Compound, System, Method, Remark, Ground-state q_Bader(Zr) [e], "Q_Bader of Zr (final state, incl. core-hole charge) [e]"
hydroxylated monoclinic ZrO2(-111) surface (4.5 bridging OH/nm²), "surface Zr atom (bonded to 7 O and H; 1.2 Å below the adsorbate-free surface's top heavy atom) beside intact adsorbed SiH2(NEt2)2, adsorbate coverage of 0.75 per nm²", r2SCAN on r2SCAN+rVV10 geometries, a bond of the surface opens, 2.66, 2.68